DFT results

Crystal & Space group & Method & Remark & Formation energy referenced to the C2/m phases of Y2CoGa2 and Y2CoIn2 [meV/atom] \\
\hline
Ga3InCo2Y4 & Cm & PET-OMat-S (machine-learned potential) & doubtful: the cell and its end members may not have kept one structure & 17.28 \\